CoLaSrH₆ (F4̄3m)
functional: PET-OMat-S (machine-learned potential)
compression modulus: 62 GPa

BiSb5SeTe8 (P1), neutral Te vacancy (site 3 of 8), 30-atom cell
functional: r2SCAN+D3(BJ)
mean radial displacement of the defect's first coordination shell (positive outward): -0.140 Å
max. displacement of host atoms: 0.760 Å

Ga₅InSe₂S₄ (Cm), Te-for-Se substitution (site 2 of 2), sublattice concentration 1/6
functional: HSE06+D3(BJ)
substitution energy: 0.74 eV

Mo₂VNb (Fm3̄m), (110) facet, 4.4 Å thick film
functional: r2SCAN
DOS within ~0.2 eV of E_F: 1.090 states/eV per atom

LuCa₄B₃O₁₀ (Cm)
functional: rev-vdW-DF2
calculated widest DOS gap near the Fermi level E_F: 4.474 eV
calculated E_LUMO − E_HOMO: 4.474 eV

WZnO₄ (P2₁/c), (010) facet, 7.0 Å thick film
functional: PBEsol
electron affinity: 5.28 eV

MgCd7SSe7 (P3m1), Zn substituting for Cd (site 6 of 7), 1 in 21
functional: r2SCAN
substitution energy: -0.11 eV

ZrHf₅C₃N₃ (P3m1), Ti-for-Hf substitution (site 3 of 5), sublattice concentration 1/15
functional: SevenNet-0 (machine-learned potential)
substitution energy: 0.36 eV

PtSrAs (P6̄m2), (112̄0) facet, 10.6 Å thick film
functional: r2SCAN+SOC
DOS within ~0.2 eV of E_F: 0.477 states/eV per atom

PtRh₄Ti₅ (P4/mmm)
functional: HSE06
DOS within ~0.2 eV of E_F: 0.688 states/eV per atom

MoWS₂Te₂ (Pm), two-dimensional (2D) nanosheet, 1-layer
functional: GW (G0W0 from r2SCAN)
calculated E_g (direct): 2.179 eV

Ir₃FeLa₂P₄ (P4̄m2), Mn-for-Fe substitution, sublattice concentration 1/4
functional: PBEsol
remark: doubtful
a-axis length: 4.146 Å
cell parameter along the c axis: 9.500 Å
avg. dopant–NN distance (4 neighbors): 2.441 Å
ΔV/V (per-atom volumes): 0.351 %

ZnCd₆Te₇ (R3m), neutral Te vacancy (site 7 of 7), supercell of 42 atoms
functional: HSE06
mean radial displacement of the defect's first coordination shell (positive outward): -0.390 Å
max. displacement of host atoms: 0.794 Å

CuGaSiO4 (I212121), Al substituting for Si, 1 in 4
functional: HSE06
calculated widest DOS gap near the Fermi level E_F: 1.324 eV
net spin magnetization integrated over the cell: 1 Bohr magnetons
maximum site-projected spin moment: 0.319 Bohr magnetons

Zn₃Mg₅O₈ (R3̄m), Cu-for-Mg substitution (site 2 of 3), x_Cu = 20%
functional: PBEsol
net spin magnetization integrated over the cell: 1 Bohr magnetons
maximum site-projected spin moment: 0.589 Bohr magnetons

Fe5Al8 (I-43m), Os substituting for Fe (13-fold site), 1 in 10
functional: AM05
DOS within ~0.4 eV of E_F: 0.558 states/eV per atom
spin polarization P close to the Fermi level: -49.18 %
maximum site-projected spin moment: 2.040 Bohr magnetons

SnBePAs (Cc), Al-for-Be substitution, sublattice concentration 1/8
functional: OFR2
remark: doubtful: it includes the strain energy of another functional's geometry
substitution energy: 0.46 eV

Ga₂TeS (P6₃mc), two-dimensional (2D) nanosheet, 4 layers thick
functional: rVV10
remark: doubtful
work function Φ: 4.34 eV

IrAl3 (P63/mmc)
functional: vdW-DF-C09
DOS within ~0.4 eV of E_F: 0.225 states/eV per atom

GaIn₆PAs₆ (Imm2), neutral As vacancy (site 6 of 6), 28-atom simulation cell, with respect to the elemental phases
functional: LDA
defect formation energy: 2.12 eV

NbCaO₄ (P1̄), (110) facet, 11.2 Å thick film
functional: r2SCAN
electron affinity: 2.83 eV

InSb₃S₆ (Cmc2₁), two-dimensional (2D) nanosheet, 1-layer
functional: TASK
conduction-band effective mass: 0.38 m₀

SnCdPbTe₃ (Imm2), (010) facet, 9.4 Å thick film
functional: LDA
remark: doubtful: the gap is so narrow that the bands may be crossed or inverted
calculated E_g (direct): 0.141 eV

Al₂GaInP₂Sb₂ (Cm)
functional: PET-OMAD-S (machine-learned potential)
formation energy from the elements: -0.19 eV per atom

Ba2Cu3O5 (C2/m)
functional: r2SCAN
a-axis length: 5.488 Å
b-axis lattice constant: 18.32 Å
cell parameter along the c axis: 3.798 Å

PdTa₂Ti₅ (Fmm2), neutral Ti vacancy (site 1 of 3), supercell of 32 atoms
functional: PBEsol
DOS within ~0.4 eV of E_F: 1.381 states/eV per atom

Ti₂Rh₃Ir₃ (Pmmm)
functional: r2SCAN
volume per atom: 14.1 Å3/atom

Al₃Ni₂TaTiSi (Pmm2)
functional: MACE-MPA-0 (machine-learned potential)
compression modulus: 158 GPa

NbTa₂ZrN₄ (P6̄m2), (112̄0) facet, 6.0 Å thick film
functional: r2SCAN+D3(BJ)
surface formation energy: 3.06 J/m^2

Pd₆SiSb₂ (P6̄2m)
functional: r2SCAN+SOC
calculated band gap: 0.00 eV

CsO₂Cl (Cmcm), (100) facet, 12.9 Å thick film
functional: r2SCAN
valence band maximum below the vacuum level: 4.91 eV

Co₉Nb₂Ta, film, in (0001) orientation,, thickness ≈ 12 Å, indices referred to the ordered cell, Pt substituted for the outermost Co
functional: optB86b-vdW
magnetic moment: 0.15 μB per atom